First-principles data

A dilute Au impurity in tetragonal tantalum [P42/mnm, tetragonal] was studied in r²SCAN, where its heat of solution of Au on Ta's site equals -0.62 eV, its heat of solution of Au on Ta's site at saturation equals -0.14 eV and its change of volume by one atom of Au on Ta's site equals -3.0 Å³.